Simulation summary

compound; system; theory; remark; core-level C 1s binding-energy shift (relative to C bonded to H, 2 C and Zr in gaseous ZrCp(NMe2)3) [eV]; initial-state part of the C 1s shift (relative to C bonded to H, 2 C and Zr in gaseous ZrCp(NMe2)3) [eV]; final-state (screening) part of the C 1s shift (relative to C bonded to H, 2 C and Zr in gaseous ZrCp(NMe2)3) [eV]
a-InGaZnO4 functionalized with OH at 6.9 groups/nm²; "C atom (bonded to H, 2 C and Zr; one of 5 alike) of intact adsorbed ZrCp(NMe2)3, coverage 0.86 per nm²"; r2SCAN ΔSCF on r2SCAN+rVV10 geometries; "not checked against measurements; one small patch, and a learned potential made the glass; the surface is metastable, as it has a lower form; at best metastable, as a reacted form is lower"; 0.20; 1.08; -0.88